First-principles data

YOBr on WSi2N4 by r2SCAN+rVV10 -> binding energy 15.2 meV/Å², spacing 3.40 Å, interface dipole 0.00443 eV
fcc Al(100)/trigonal SrMg2Sb2(10-11) junction by r2SCAN+rVV10 -> shortest distance across 2.88 Å, interface dipole 0.840 eV
Cmcm HfGe2(010) on P4/mmm NbIr(100) by r2SCAN+rVV10 -> work of separation 4.56 J/m², shortest distance across 2.46 Å, contact potential -0.780 eV
Si0.1875Ge0.8125/Si0.15625Ge0.84375 on Si0.625Ge0.375(001) by HSE06 with spin–orbit coupling -> electron barrier from the first layer into the second 0.0149 eV, hole barrier from the first layer into the second -0.0331 eV, calculated first layer's gap 0.753 eV, calculated second layer's gap 0.735 eV
bilayer with MoSTe on top of MoSe2 by HSE06 with r2SCAN's spin-orbit shift -> calculated lower sheet's gap 1.79 eV, calculated upper sheet's gap 1.49 eV
P6/mmm ScB2(10-11) on P2/c ZnWO4(010) by r2SCAN+rVV10 (remark: this method failed a lab check: work of separation) -> work of separation 1.58 J/m²
hexagonal ZnO(0001)A/hexagonal WS2(0001) junction by r2SCAN+rVV10 -> shortest distance across 2.59 Å, interface dipole 0.517 eV
Ga0.875In0.125As/Al0.5Ga0.5As0.75P0.25, pseudomorphic on GaAs(001) by HSE06 with spin–orbit coupling -> electron barrier from the first layer into the second 0.386 eV, hole barrier from the first layer into the second 0.424 eV, calculated first layer's gap 1.09 eV, calculated second layer's gap 1.90 eV
interface between Ir2Si and SiGe(100) by DFT (r2SCAN) -> interface energy 0.0915 J/m²
P63mc AlN(10-10) on P63/mmc BN(0001) by r2SCAN+rVV10 with HSE06 band edges -> valence offset (film less substrate) -0.0465 eV, conduction offset (film less substrate) 0.0808 eV
CrB-type TaB(010)/tetragonal AgYTe2(001) junction by r2SCAN+rVV10 (remark: this method failed a lab check: work of separation) -> work of separation 2.25 J/m²
orthorhombic PbO(100)/InSe(0001) (P6_3/mmc) junction by r2SCAN+rVV10 -> work of separation 0.296 J/m², shortest distance across 3.75 Å, interface dipole -0.213 eV